DFT results

Tl2PbPu3O12 in C2 was studied in HSE, where its calculated Eg equals 2.48 eV. Within GW (G0W0@r²SCAN), Cs3ZnH5 in I4/mcm is found to have a calculated Eg of 5.04 eV. Within HSE, Rb4LiI5 in #166 is found to have a calculated Eg of 4.71 eV. Within HSE, La5Y3P8 in #166 is found to have a calculated Eg of 0.00 eV. Within HSE, BaTiTeO6 in #149 is found to have a calculated Eg of 4.16 eV. Li2FeTiO4 in #9 was studied in r²SCAN+U, where its calculated Eg equals 0.96 eV. BeIn2Cl4 in #121 was studied in HSE, where its calculated Eg equals 0.58 eV. Ni3(AsO4)2 in #64 was studied in HSE, where its calculated Eg equals 4.16 eV.